First-principles data

## the reaction MoH2Cp2* → MoHCp2* + H* on Mo(321) precovered with 10.8 NH per nm², 1.67 nm² cell
r2SCAN+rVV10//rev-vdW-DF2 results
remark: the same calculation in rev-vdW-DF2 missed its lab check on clean surfaces' barriers; no saddle, as the path falls straight to the products; the top lies below the separated reactants or products
energy of the proposed path's top relative to the gas-phase reactant: -0.87 eV

## the reaction Ir(CH2CHCH2)(CO)3* → Ir(CH2CHCH)(CO)3* + H* on Ir(211) precovered with 7.7 NH per nm², 1.82 nm² cell
rev-vdW-DF2 results
remark: this method missed its lab check on clean surfaces' barriers; the barrier may be far too high, as the path may not begin at the reactant's lowest pose; the barrier may be far too high, as the top wasn't joined to the reactant; no saddle, as the path falls straight to the products; further bonds break past the saddle
energy of the proposed path's top relative to the gas-phase reactant: -1.98 eV